First-principles data

| Formula | Space group | System | measured | Method | Remark | Specific surface energy [J/m^2] |
|---|---|---|---|---|---|---|
| tetragonal RuNi | No. 123 | (101) facet, film 10.6 angstroms in thickness | - | GGA-PBE | - | 2.02 |
| monoclinic VReSi4 | No. 12 | (100) facet, film 15.4 angstroms in thickness | - | GGA-PBEsol | doubtful: it includes the strain energy of another functional's geometry | 2.66 |
| wurtzite gallium(III) nitride | - | (10-10) facet, film 8.3 angstroms in thickness | - | Stillinger-Weber (force field) | - | 2.09 |
| orthorhombic PtSi | Pnma | (001) surface, 11.8 Å film | - | LDA | doubtful: it includes the strain energy of another functional's geometry | 1.97 |
| tetragonal silver pertechnetate | No. 88 | (001) facet, film 11.1 angstroms in thickness | - | r²SCAN | doubtful: it includes the strain energy of another functional's geometry | 0.19 |
| MoPt2-type VNi2 | - | (001) facet, film 7.5 angstroms in thickness | - | GGA-PBEsol | - | 3.08 |
| monoclinic molybdenum tetraphosphide | No. 15 | (001) facet, film 5.5 angstroms in thickness | - | MACE-MPA-0 (machine-learned potential) | - | 0.93 |
| rock-salt hafnium monocarbide | No. 225 | (110) facet, film 9.7 angstroms in thickness | HfC (phase not stated): mean surface energy = 1.825 J/m² (1773 K, multiphase equilibrium) | LDA (VWN) | doubtful: it includes the strain energy of another functional's geometry | 4.07 |
| wolframite indium tantalate | No. 13 | (001) facet, film 7.8 angstroms in thickness | - | GGA-PBEsol | - | 1.47 |
| zinc-blende aluminium phosphide | - | (110) facet, film 3.9 angstroms in thickness | - | GGA-PBE | - | 0.71 |
| Pt2GaSb | Pmn21 | (100) surface, 3.8 Å film | - | GGA-PBEsol | - | 0.99 |
| zirconium carbosulfide MAX phase | - | (11-20) facet, film 3.4 angstroms in thickness | - | r2SCAN+rVV10 | doubtful: it includes the strain energy of another functional's geometry | 2.06 |
| rhombohedral YLuAsBi | No. 160 | (11-20) facet, film 8.4 angstroms in thickness | - | PET-OMAD-S (machine-learned potential) | - | 0.99 |
| tetragonal Ca4P2O | No. 139 | (100) facet, film 4.5 angstroms in thickness | - | PBE+D3(BJ) | doubtful: it includes the strain energy of another functional's geometry | 0.94 |
| rhombohedral ZrTiC2 | No. 166 | (11-20) facet, film 9.6 angstroms in thickness | - | r²SCAN | doubtful: it includes the strain energy of another functional's geometry | 3.42 |
| stishovite (silicon dioxide) | - | (110) facet, film 11.9 angstroms in thickness | SiO2 (amorphous): mean surface energy = 0.27 J/m² (surface enthalpy) | GGA-PBE | doubtful: it includes the strain energy of another functional's geometry | 1.03 |